First-principles data

Formula, Space group, Functional, Result
Sb4Se3S3, P21/m, r²SCAN+rVV10, elastic stiffness constant C11 43.5 GPa; elastic stiffness constant C12 24.4 GPa; elastic stiffness constant C13 14.3 GPa; elastic stiffness constant C22 88.7 GPa; elastic stiffness constant C23 15.4 GPa; elastic stiffness constant C33 30.5 GPa
Zn2Pd9Nb, P4/mmm, DFT (r2SCAN), elastic stiffness constant C11 227 GPa; elastic stiffness constant C12 158 GPa; elastic stiffness constant C13 156 GPa; elastic stiffness constant C33 215 GPa; elastic stiffness constant C44 89.6 GPa; elastic stiffness constant C66 84.9 GPa
LaCaON, P4/mmm, DFT (r2SCAN), elastic stiffness constant C11 213 GPa; elastic stiffness constant C12 74.0 GPa; elastic stiffness constant C13 71.2 GPa; elastic stiffness constant C33 234 GPa; elastic stiffness constant C44 75.3 GPa; elastic stiffness constant C66 63.5 GPa
ZnCu4Y, F-43m, DFT (r2SCAN), elastic stiffness constant C11 166 GPa; elastic stiffness constant C12 93.2 GPa; elastic stiffness constant C44 53.5 GPa
VNbSi4, P2, DFT (r2SCAN), elastic stiffness constant C46 -0.3 GPa
Zr4CSe5, C2/m, DFT (r2SCAN), elastic stiffness constant C44 46.4 GPa; elastic stiffness constant C55 37.4 GPa; elastic stiffness constant C66 50.3 GPa; elastic stiffness constant C15 0.7 GPa; elastic stiffness constant C25 -6.1 GPa; elastic stiffness constant C35 -8.9 GPa
PdCaSr3, Cm, DFT (r2SCAN), elastic stiffness constant C46 -2.4 GPa
Ga4Ca3Sr3, Amm2, DFT (r2SCAN), elastic stiffness constant C44 1.9 GPa; elastic stiffness constant C55 23.9 GPa; elastic stiffness constant C66 23.1 GPa